tetragonal bismuth orthogermanate [I4/mmm, no. 139], +1.5% strain applied along the [110] axis by r2SCAN+D3(BJ) -> median energy of the optical transitions 7.041 eV, energy relative to the unstrained cell 1.764 meV/atom, uniaxial stress, positive in tension 3.313 GPa
B8 baria, (11-20) biaxial strain, ε = -2.4% by LDA -> onset of strong absorption (10 per μm) 3.603 eV, reflectance at 589 nm 16.37 %, refractive index at 589 nm 2.359, extinction coefficient at 589 nm 0.000, refractive index at 193 nm 2.276, extinction coefficient at 193 nm 1.313; vs experiment: unstrained BaO (rock-salt, Fm-3m): refractive index = 1.98 (at 589 nm)
rhombohedral Ag<sub>3</sub>VS<sub>3</sub>Te [R3m, no. 160] by PBEsol (remark: doubtful) -> mean electron effective mass 3.90 m_e
Gd2Ni2In [P4/mbm] by PBEsol -> volume 19.5 Å³/atom